DFT results

At the PBEsol in Quantum ESPRESSO on VASP's geometries level, monolayer PbSnSeTe adopting the SnS structure, with Sn and Se located above Pb and Te (coherent reversal path at constant lattice) (remark: not checked against measurements) shows a barrier to polarisation reversal of 21.24 meV per 4-atom cell.
At the RPBE + harmonic transition-state theory on rescaled r2SCAN geometries and vibrations level, iodine interstitial migration in cubic RuAl (Pm$\bar{3}$m) (lowest-energy state has I occupying an Al site with that Al displaced, partial pressures of HI and H$_2$ both 1 bar, assuming dilute solution and no compound) (remark: not checked against measurements; the lowest interstitial has a host atom off its site, which may take a high barrier to reach; the small cell strains the interstitial, raising its energy; the small cell strains the saddle, raising its energy; reaching this path from the most stable site may cost more) shows a log10 P (permeability in atoms/m/s, T = 100 °C) of -115.5, a log10 P (permeability in atoms/m/s, T = 400 °C) of -56.4 and a log10 P (permeability in atoms/m/s, T = 800 °C) of -28.9.